DFT results

LDA predicts that CsRbSnBr6 (cesium rubidium tin bromide) (F-43m, No. 216) has an elastic Debye temperature of 149.9 K.
PBEsol gives Pd3AgTe (palladium silver telluride) (P2_1/m, No. 11) an elastic Debye temperature of 204.9 K.
PBEsol gives the Ti-V-Fe-Co compound TiVFeCo (F-43m, No. 216) an elastic Debye temperature of 449.4 K.
PBEsol gives NbMnRuIr (F-43m) an elastic Debye temperature of 376.3 K.
PBEsol gives Hf3NiGe2 (hafnium nickel germanide) (Pnma, No. 62) an elastic Debye temperature of 327.5 K.
HSE06 gives the Ir-Rh-Al compound IrRh2Al4 (Cmmm, No. 65) an elastic Debye temperature of 436.2 K.
r²SCAN gives FrK2Ag2AuBi2 (C2/m) an elastic Debye temperature of 126.2 K.
PBEsol predicts that the Ba-Zn-Al compound BaZnAl2 (R-3m, No. 166) has an elastic Debye temperature of 285.4 K.
PET-OMAD-S (machine-learned potential) gives ZrSeS (Imma) an elastic Debye temperature of 261.9 K.
MACE-MPA-0 (machine-learned potential) gives CuSn4 (Ccce) an elastic Debye temperature of 132.5 K.
WC gives InGaS2 (C2/c) an elastic Debye temperature of 189.9 K.
SevenNet-l3i5 (machine-learned potential) gives the Yb-Pd-Ir compound YbPdIr (Imma, No. 74) an elastic Debye temperature of 228.8 K.
PET-OMat-S (machine-learned potential) gives Hf6TiMoC6N2 (Imm2, No. 44) an elastic Debye temperature of 555.0 K.
PBEsol gives FeTi2Si2 (iron titanium silicide) (C2/m, No. 12) an elastic Debye temperature of 609.0 K.
PBEsol predicts that Hf2PtAu (P21/m) has an elastic Debye temperature of 219.2 K.
PET-OMat-S (machine-learned potential) predicts that Ti3Pt4Si4 (titanium platinum silicide) (Immm, No. 71) has an elastic Debye temperature of 351.3 K.
MACE-MPA-0 (machine-learned potential) predicts that the Fe-Co-Ni compound FeCoNi2 (Pm, No. 6) (remark: doubtful: it relaxed to a cell whose proportions differ from the given one's by over 8%) has an elastic Debye temperature of 470.7 K.
PET-OMAD-S (machine-learned potential) gives TaNb7N12 (tantalum niobium nitride) (Pm, No. 6) an elastic Debye temperature of 661.8 K.
PET-MAD-S 1.6 (machine-learned potential) gives La4SiP2Se (P-1, No. 2) an elastic Debye temperature of 286.7 K.
r²SCAN predicts that CdSnTe2 (cadmium tin telluride) (P4/mmm, No. 123) has an elastic Debye temperature of 203.2 K.
PBEsol gives HfTiMoPd (P4mm) an elastic Debye temperature of 310.1 K.
PBEsol predicts that Ag2TeI4 (I4/m) has an elastic Debye temperature of 112.5 K.
PBEsol gives SrScAgTe3 (strontium scandium silver telluride) (P2_1/m, No. 11) an elastic Debye temperature of 185.1 K.
PET-MAD-S 1.6 (machine-learned potential) gives the Zr-Ta-Ru-Ga compound Zr5TaRu8Ga2 (P2/m, No. 10) an elastic Debye temperature of 397.4 K.
PBEsol gives the Mg-Rh-Al compound MgRh2Al (P4/mmm, No. 123) an elastic Debye temperature of 481.6 K.
PBEsol predicts that Ac2S2Te (P-3m1, No. 164) has an elastic Debye temperature of 196.0 K.
PBEsol predicts that the Sc-Pd-Cu compound ScPd2Cu (I4/mmm, No. 139) has an elastic Debye temperature of 346.2 K.
EAM (force field) predicts that the Ta-Al-Co-Cu compound TaAlCo2Cu2 (Imm2, No. 44) has an elastic Debye temperature of 341.1 K.
PBEsol predicts that Ti5Te (Cmmm) has an elastic Debye temperature of 311.2 K.
r²SCAN gives SrPdP (strontium palladium phosphide) (Amm2, No. 38) an elastic Debye temperature of 304.4 K.
PBEsol predicts that Ag2In2SSe3 (C2) has an elastic Debye temperature of 182.3 K.
MACE-MPA-0 (machine-learned potential) predicts that Ti6C3S2 (C2/m, No. 12) has an elastic Debye temperature of 622.9 K.